- thermal ALD of TaSi2 on Si-terminated TaSi2(10-12) using TaBr5, Si2Cl6 and H2 in sequence, doses: 10 Pa for 2 s then 100 Pa for 10 s then 100 Pa for 10 s, with 5 s purges: a mean-field microkinetic model on RPBE//rev-vdW-DF2 (worse than guessing on published processes) (remark: this model missed its lab check; some by-products' volatility is assumed; no growth of TaSi2; that may be false, as this functional puts deposition too far uphill) net areal density of Si atoms added per cycle at 100 °C 0.00 atoms/nm², net areal density of Ta atoms added per cycle at 100 °C 0.00 atoms/nm², net areal density of Si atoms added per cycle at 200 °C 0.00 atoms/nm², net areal density of Ta atoms added per cycle at 200 °C 0.00 atoms/nm²
- three-pulse thermal ALD process for WSi2 with WO2Cl2 first, SiHCl3 second and H2 third on Si-terminated tetragonal WSi2(112), doses: 10 Pa for 2 s then 100 Pa for 10 s then 100 Pa for 10 s, with 5 s purges: a mean-field microkinetic model on optB88-vdW//rev-vdW-DF2 (worse than guessing on published processes) (remark: this model missed its lab check; some by-products' volatility is assumed; saturation is unsure, as dense layers rebuild the surface; no growth of WSi2, with solid SiO2 favoured; that may be false, as this functional puts deposition too far uphill) net areal density of Si atoms added per cycle at 400 °C 0.00 atoms/nm², net areal density of W atoms added per cycle at 400 °C 0.00 atoms/nm²
- thermal ALD of TiSi2 on Si-terminated C54-TiSi2(111) from Ti(CH3)2Cp2, then SiH2I2, doses: 10 Pa for 2 s then 100 Pa for 10 s, with 5 s purges: a mean-field microkinetic model on RPBE//rev-vdW-DF2 (worse than guessing on published processes) (remark: this model missed its lab check; the model has no sink for the precursor's carbon, so any that stays limits growth; saturation is unsure, as dense layers rebuild the surface; no growth of TiSi2; that may be false, as this functional puts deposition too far uphill) net areal density of Si atoms added per cycle at 100 °C 0.00 atoms/nm², net areal density of Ti atoms added per cycle at 100 °C 0.00 atoms/nm², net areal density of Si atoms added per cycle at 200 °C 0.00 atoms/nm², net areal density of Ti atoms added per cycle at 200 °C 0.00 atoms/nm²